Computed values

1. α-cristobalite SiO2(101) surface with a single-silanol density of 4.9 nm⁻², reaction O-H* + SiMe3Cl + NMe3 → O-SiMe3* + NMe3·HCl (first ligand exchange), slab model with a 1.63 nm² lateral cell: r²SCAN+rVV10 (remark: not checked against measurements) co-adsorption energy of both molecules before reaction (negative if bound) -1.47 eV, reaction energy (from the separated reactants to the separated products) -1.01 eV, reaction energy (from the separated reactants to the separated products, at the best site found) -1.09 eV, reaction energy (from the separated reactants to the adsorbed products, before desorption) -1.42 eV, desorption energy of the gaseous product 0.41 eV